DFT results

* amorphous SiO2 with 4.1 OH per nm², reaction O-H* + Ru(cymene)(chd) → O-Ru(cymene)(chd·H)* (Ru(cymene)(chd) = (1,3-cyclohexadiene)(p-cymene)ruthenium), 1.45 nm² cell, gas at 10 Pa: transition-state theory on r2SCAN+rVV10 (remark: this method missed its lab check on sticking probabilities; a lower path may exist; one patch of a glass that a learned potential made; the product can fall back, so it assumes a further step that takes 1 s; the saddle may be that of another motion; the slab has a lower form) log10 of the net rate per site in s⁻¹, ignoring competing reactions (150 °C) -3.0, log10 of the net rate per site in s⁻¹, ignoring competing reactions (250 °C) -5.5, log10 of the net rate per site in s⁻¹, ignoring competing reactions (350 °C) -7.2, log10 of the net rate per site in s⁻¹, ignoring competing reactions (450 °C) -8.5
* bare W(110) slab, reaction [C8H20NSi]* + HfCp(NMe2)3 → NMe2* + [C8H20NSi]Hf(C5H5)(NMe2)2* (HfCp(NMe2)3 = (cyclopentadienyl)tris(dimethylamido)hafnium) at a full inhibitor layer of butyl(dimethylamino)dimethylsilane (bound by SiMe2(nBu)(NMe2) → SiC8H20N* + ½ H2; 2.0 per nm²), less one molecule per cell,, lateral cell area 1.48 nm², under 10 Pa of gas: transition-state theory on r2SCAN+rVV10 (remark: not checked against measurements; with estimated vibrations) log10 of the net rate per site in s⁻¹, ignoring competing reactions (150 °C) -24.4, log10 of the net rate per site in s⁻¹, ignoring competing reactions (250 °C) -21.1, log10 of the net rate per site in s⁻¹, ignoring competing reactions (350 °C) -18.8
* amorphous Si3N4 with 4.3×10¹⁴ cm⁻² NH2 and 4.3×10¹⁴ cm⁻² NH, reaction N-H* + Ru(EtCp)(dmpd) → N-Ru(dmpd)* + EtCpH (Ru(EtCp)(dmpd) = (2,4-dimethylpentadienyl)(ethylcyclopentadienyl)ruthenium) at a full inhibitor layer of butanal (bound by butanal → C4H8O*; 0.9 per nm²), lateral cell area 1.16 nm², under 10 Pa of gas: transition-state theory on r2SCAN+rVV10 (remark: not checked against measurements; crowded by its periodic images; its edge-sharing tetrahedra may be unusually reactive; one patch of a glass that a learned potential made; the product can fall back, so it assumes a further step that takes 1 s; the slab has a lower form; with estimated vibrations) log10 of the net rate per site in s⁻¹, ignoring competing reactions (150 °C) -20.3, log10 of the net rate per site in s⁻¹, ignoring competing reactions (250 °C) -18.4, log10 of the net rate per site in s⁻¹, ignoring competing reactions (350 °C) -15.4
* Si0.5Ge0.5(100)-(2×1) with the dangling bond of each dimer atom saturated by one Cl, reaction Si2H6 → SiH2(SiH3)* + H* (opening one of the surface's Si-Ge bonds), lateral cell area 1.22 nm², under 10 Pa of gas: transition-state theory on rev-vdW-DF2//r2SCAN+rVV10 (remark: this method missed its lab check on sticking probabilities; a lower path may exist; a lower, reacted state exists; one random arrangement of the alloy; the product can fall back, so it assumes a further step that takes 1 s; with estimated vibrations) log10 of the net rate per site in s⁻¹, ignoring competing reactions (150 °C) -18.3, log10 of the net rate per site in s⁻¹, ignoring competing reactions (250 °C) -15.6, log10 of the net rate per site in s⁻¹, ignoring competing reactions (350 °C) -15.1, log10 of the net rate per site in s⁻¹, ignoring competing reactions (450 °C) -14.7